Calculated properties

## SrSc2TiO6 [R32]
DFT (PBE) results
density: 4.104 g/cm³
mean distance to the nearest neighbour: 1.976 Å
lattice constant a: 5.601 Å
lattice constant c: 14.36 Å
mean distance from the Ti site to its 3 nearest neighbours: 1.840 Å

## monoclinic ZrNiSi4 [P2/c]
DFT (PBEsol) results
density: 4.798 g/cm³
mean distance to the nearest neighbour: 2.296 Å
lattice constant a: 5.490 Å
lattice constant b: 5.137 Å
lattice constant c: 6.595 Å
β of the conventional cell: 102.6 °

## Ba6In2NF [Fm-3m], -1.2% uniaxial strain along [001]
DFT (PBEsol) results
density: 5.445 g/cm³
mean distance to the nearest neighbour: 2.915 Å
shortest distance from Ba to its first shell of neighbours: 2.646 Å
longest distance from Ba to its first shell of neighbours: 2.853 Å
mean transverse strain: 0.397 %

## rhombohedral CoAu [R-3m]
DFT (PBEsol) results
density: 15.13 g/cm³
mean distance to the nearest neighbour: 2.674 Å
lattice constant a: 2.744 Å
lattice constant c: 12.92 Å
mean distance from the Co site to its 12 nearest neighbours: 2.709 Å

## orthorhombic HfNb3O8 [C222]
DFT (r2SCAN) results
density: 6.496 g/cm³
mean distance to the nearest neighbour: 2.020 Å
lattice constant a: 5.723 Å
lattice constant b: 9.131 Å
lattice constant c: 5.726 Å
mean distance from the Nb site to its 6 nearest neighbours: 2.062 Å

## Pb2MnCdO4 [P4/mmm]
DFT (PBE) results
density: 8.119 g/cm³
mean distance to the nearest neighbour: 2.198 Å
lattice constant a: 3.789 Å
lattice constant c: 9.199 Å
mean distance from the Cd site to its 2 nearest neighbours: 2.656 Å

## trigonal HfSi7C8 [P3m1]
DFT (PBE) results
density: 4.381 g/cm³
mean distance to the nearest neighbour: 1.914 Å
lattice constant a: 3.147 Å
lattice constant c: 20.82 Å
mean distance from the Hf site to its 4 nearest neighbours: 2.105 Å

## hexagonal Rh5Ni [P-6m2]
DFT (PBEsol) results
remark: doubtful
density: 12.08 g/cm³